Calculated properties

PBEsol predicts that Sc,F-codoped monoclinic HfO₂ (P21/c) with Sc on 3.12% of cation sites and F on 1.56% of anion sites (cell and ions relaxed to zero stress, single Hf₃₁ScO₆₃F SQS cell) (remark: not checked against measurements) has a shortest edge of the pseudocubic cell of 5.100 Å, a middle edge of the pseudocubic cell of 5.172 Å and a longest edge of the pseudocubic cell of 5.273 Å.
r²SCAN+rVV10//rev-vdW-DF2 predicts that decomposition of adsorbed CHCHC to adsorbed CHC and adsorbed CH on the Rh(211) surface (remark: the same calculation in rev-vdW-DF2 missed its lab check; the slab's lower magnetic state isn't used) has an activation barrier from the adsorbed reactant of 1.26 eV.
RPBE-D3//r²SCAN+rVV10 gives H₂S* on rutile TiO₂(110) chlorinated with 2.6 on-top and 2.6 bridging Cl per nm² (molecular adsorption, coverage 0.87 nm⁻²) (remark: not checked against measurements; depends on the slab's thickness) an adsorption energy (negative if bound) of -0.74 eV.
HSE06 on r²SCAN+rVV10 geometries predicts that Er-doped monoclinic Hf₀.₅Zr₀.₅O₂ (P21/c) with Er on 18.8% of cation sites and charge-compensating vacancies on 4.69% of O sites (cell and ions relaxed to zero stress, single Hf₁₃Zr₁₃Er₆O₆₁ SQS cell) (remark: not checked against measurements; the polar phase is strongly distorted; a more distorted form of the stress-free polar phase is lower) has an energy relative to the polar Pca21 phase of -38.2 meV per formula unit.
LAK on r²SCAN geometries predicts that an In atom (bonded to 5 O and 1 H; to 6 O without the defect; 1.96 Å from the defect) at an O vacancy holding one H (charge +1; as H on metal; the missing O was bonded to 2 In and 1 Zn; nearest metals In at 2.1 Å, In at 2.1 Å, Zn at 2.7 Å, Zn at 3.6 Å and Zn at 3.6 Å) in low-density amorphous InGaZnO₄ (5.53 g/cm³) (remark: such values missed their lab check, which had only other elements; a learned potential made the glass) has a quadrupole coupling C_Q of ¹¹⁵In of -115 MHz.
HSE06 ΔSCF on r²SCAN+rVV10 geometries gives a surface C atom (bonded to 3 H, and to C of the adsorbate; 0.2 Å below the adsorbate-free surface's top heavy atom) beside reacted acetic acid (turned into C3H7O2 (with CH3 from the slab, on Si)) on trimethylsilylated α-cristobalite SiO₂(101) (2.4 OSiMe3/nm², 2.4 OH/nm²) (0.61 nm⁻² coverage) (remark: its lab check passed, but had no case like this; one of several forms of this termination; other products may be lower) a core-level C 1s binding energy (from the vacuum level of the adsorbate-free surface, calibrated to one measured line) of 289.78 eV.
ωB97M-V//ωB97X-D3(BJ) gives an intermediate of the gas-phase ligand exchange Co(acac)2 + BH3 → CoH(acac) + BH2OC(CH3)(CHC(CH3)(O)) (quartet, with both the old and the new bonds; acac: acetylacetonate) (remark: not checked against measurements) an enthalpy at 298 K relative to the separated reactants of -81.6 kJ/mol.
PBEsol on HSE06 geometries gives an Al-vacancy complex (Al_Si–V_Si) in diamond cubic Si in Fd3̄m, #227 (charge 0, spin 1/2, about C2h symmetry, nucleus: Al with 6 Si at 2.75 to 2.80 Å, part of the defect, 2.75 Å from the atom with the most spin) (remark: sensitive to the k-mesh) a quadrupole coupling eQVzz/h of ²⁷Al of 1.92 MHz and a net spin on the atom (in its Voronoi cell) of 0.029 electrons.
r²SCAN ΔSCF on r²SCAN+rVV10 geometries predicts that a C atom (in C4H12NSi; bonded to 3 H and Si; one of 2 alike) of reacted SiMe3(NMe2) (split into C4H12NSi (on Al and N) and CH3 (on Al)) on clean AlN(101̄0) (1.08 nm⁻² coverage) (remark: its lab check passed, but had no case like this; other products may be lower) has a core-level C 1s binding energy (from the vacuum level of the adsorbate-free surface, calibrated to one measured line) of 289.17 eV.
PBE0-D3(BJ)//ωB97X-D3(BJ) predicts that the gas-phase dissociative ionization e⁻ + Sc(SiMe3)Cl2 → ScCl2⁺ + SiMe3 + 2 e⁻ (remark: not checked against measurements) has a thermochemical threshold energy at 0 K of 9.32 eV.
DD-PBE0 on HSE06 geometries predicts that an oxygen divacancy (V_O–V_O) in monoclinic HfO₂ in P2₁/c, #14 (charge -1, spin 1/2, on the O site with 4 Hf at a mean 2.20 Å and the O site with 4 Hf at a mean 2.20 Å, about Ci symmetry, nucleus: O with 3 Hf at 2.04 to 2.13 Å, 3.69 Å from the atom with the most spin, mean of 2 alike) has an isotropic ¹⁷O hyperfine coupling a of -3.31 MHz, an axial ¹⁷O hyperfine coupling b (A∥ = a + 2b) of -0.54 MHz, a quadrupole coupling eQVzz/h of ¹⁷O of -0.62 MHz and a net spin on the atom (in its Voronoi cell) of 0.016 electrons.
scalar-relativistic r²SCAN predicts that an isolated pair of neutral Br and Sb atoms (lowest electronic state found, the interaction energy over the bare nuclei's repulsion) (remark: not checked against measurements) has a screening function (0.3 Å apart) of 0.123, a screening function (0.35 Å apart) of 0.0980, a screening function (0.4 Å apart) of 0.0787, a screening function (0.45 Å apart) of 0.0624, a screening function (0.5 Å apart) of 0.0503 and a screening function (0.6 Å apart) of 0.0345.
PBEsol ΔSCF on r²SCAN+rVV10 geometries predicts that a surface Si atom (bonded to 4 Ni and Si, and to F of the adsorbate; 0.1 Å above the adsorbate-free surface's top heavy atom; one of 2 alike) beside reacted MoF6 (split into F4Mo (on Ni and Si) and 2 × F (on Si)) on clean (010) face of orthorhombic NiSi (Pnma, shortest axis b) (0.89 nm⁻² coverage) (remark: its lab check passed, but had no case like this; the thin slab distorts; the surface is metastable, as it has a lower form; other products may be lower) has a core-level Si 2p3/2 binding energy (from the Fermi level, calibrated to one measured line) of 100.26 eV and a core-level Si 2p3/2 binding-energy shift (relative to the substrate's own line) of 0.49 eV.
PW6B95-D3(BJ)//ωB97X-D3(BJ) gives the gas-phase reaction SiCl3(CH2CH2CH3) + Si(NH2)(OSiH3)3 → SiCl2(NH2)(CH2CH2CH3) + SiCl(OSiH3)3 (second reactant: a molecular model of an amino group on oxide; surface modeled: silicon oxynitride) (remark: not checked against measurements) a transition-state enthalpy at 298 K (relative to the separated reactants, singlet path, step 1 of 2) of 35.6 kJ/mol.
r2SCAN gives Zn-site Os (Os_Zn) in wurtzite ZnO (charge state +2) (remark: such values missed their lab check, which had only other elements) an initial-state Zn 2p binding-energy shift from the perfect crystal (mean over 2 atoms 3.0 Å from the defect's centre) of 1.02 eV, an initial-state Zn 2p binding-energy shift from the perfect crystal (one atom 3.1 Å from the defect's centre) of 1.03 eV, an initial-state Zn 2p binding-energy shift from the perfect crystal (one atom 3.4 Å from the defect's centre, the lower in value of 2 sorts there) of 0.68 eV, an initial-state Zn 2p binding-energy shift from the perfect crystal (mean over 6 atoms 3.4 Å from the defect's centre, the higher in value of 2 sorts there) of 1.01 eV and an initial-state Zn 2p binding-energy shift from the perfect crystal (one atom 5.3 Å from the defect's centre) of 1.55 eV.
RPBE at r²SCAN's lattice gives C on O's site next to Zn on Ga's site in beta-Ga2O3 in C2/m (charge +3, at a 4-fold site of Ga and a 3-fold site of O, C1 symmetry) a mean distance from C to 3 O neighbours (for the defect's C) of 1.300 Å.
transition-state theory on r²SCAN+rVV10 gives methoxo(methyl)bis(methylcyclopentadienyl)hafnium adsorbed on a full inhibitor layer of ethanol (bound by EtOH → C2H5O* + ½ H2; 4.7 per nm²) on bare (111) face of copper (10 Pa gas pressure, 1.48 nm² cell) (remark: not checked against measurements; with estimated vibrations) a log10 of the equilibrium fractional coverage by the intact molecule, ignoring reactions (250 °C) of -9.6.
r2SCAN predicts that ScCd₇ in Cmcm, #63 (axes a < c < b) has a lattice constant a of 7.328 Å, a lattice constant b of 10.063 Å and a lattice constant c of 9.311 Å.
r²SCAN+rVV10 predicts that the etch step (*N)SiF3 + HF(g) + NH3(g) → *NH + NH3(g) + SiF4(g) (HF breaking the last Si-N back bond, with NH3 as the proton's relay; once the site has reacted with 2 HF; the site also has a dative bond to *NH2) on amorphous Si₃N₄ surface terminated with 4.3 NH₂ and 4.3 NH per nm² (initial coordination shell of Si: three F at 1.61, 1.61 and 1.63 Å, two N at 1.73 and 2.15 Å, rupture of the 1.73 Å bond, supercell area 1.16 nm²) (remark: this method missed its lab check on barriers; a higher saddle may lie on the way; its edge-sharing tetrahedra may be unusually reactive; one patch of a glass that a learned potential made; one site of one small amorphous model; the surface is metastable, as it has a lower form) has an activation barrier (from the adsorbed state) of 1.00 eV and a transition-state energy (relative to the separated reactants) of -0.39 eV.
r2SCAN predicts that an O atom (bonded to 3 In; 3.31 Å from the defect) at an O vacancy holding two H (charge +2; as one H on metal and a hydroxyl; the missing O was bonded to 2 In and 2 Zn; nearest metals Zn at 1.9 Å, In at 2.2 Å, In at 2.2 Å, Zn at 2.6 Å and Zn at 3.5 Å) in amorphous In-Ga-Zn oxide (In:Ga:Zn = 2:1:1) (remark: not checked against measurements; a learned potential made the glass; without the cell's charged background, about 0.2 eV higher per unit of positive charge; with the core hole its sign may differ) has an initial-state O 1s binding-energy shift (relative to its element's mean in the defect-free film) of -0.27 eV and an initial-state O 1s binding-energy shift (relative to the same atom without the defect) of 0.17 eV.
HSE06 on r²SCAN geometries gives an O atom (bonded to 2 In and 1 Ga; 1.57 Å from the defect) at an O vacancy (charge +2; the missing O was bonded to 1 In and 2 Ga; nearest metals Ga at 2.1 Å, In at 2.3 Å, Ga at 2.8 Å, In at 3.4 Å and Ga at 3.4 Å) in amorphous In-Ga oxide (In:Ga = 3:1) (remark: such values missed their lab check; a learned potential made the glass; includes a lasting rearrangement of the glass) a quadrupole coupling C_Q of ¹⁷O of 5.66 MHz.
PBEsol ΔSCF on HSE06 geometries gives a C atom (bonded to 1 H at 1.08 Å and 3 Si at 1.86 to 1.88 Å; bonded to the added H; 3.9 Å into the 4H-SiC from the interface at the Si face (0001) of 4H-SiC) (the lower in binding energy of 2 such) at a Si vacancy with added 4 H (charge 0; 3.2 Å into the 4H-SiC from the interface at the Si face (0001) of 4H-SiC) in a stack of SiO2 on the polar faces of 4H-SiC (remark: atoms' shifts narrowly missed their lab check; one small model of the interface) a core-level C 1s binding-energy shift (relative to the same atom without the defect) of 0.00 eV, an initial-state part of the C 1s shift (relative to the same atom without the defect) of -0.26 eV and a final-state (screening) part of the C 1s shift (relative to the same atom without the defect) of 0.26 eV.
transition-state theory with Eckart tunneling on ωB97M-V//ωB97X-D3(BJ) gives gas-phase ligand exchange between MoO₂Br₂ and SiCl₄ to form MoO₂BrCl and SiBrCl₃ (remark: not checked against measurements) a log10 of the rate constant in cm³ molecule⁻¹ s⁻¹ (100 °C, high-pressure limit) of -33.4, a log10 of the rate constant in cm³ molecule⁻¹ s⁻¹ (200 °C, high-pressure limit) of -29.5, a log10 of the rate constant in cm³ molecule⁻¹ s⁻¹ (300 °C, high-pressure limit) of -27.0 and a log10 of the rate constant in cm³ molecule⁻¹ s⁻¹ (400 °C, high-pressure limit) of -25.2.
rev-vdW-DF2 predicts that dissociation of adsorbed SiH₃Cl into SiH₂Cl* and H* on Si-terminated TaSi₂(101̄2) (remark: not checked against measurements) has a reaction energy (each species adsorbed separately) of -0.41 eV.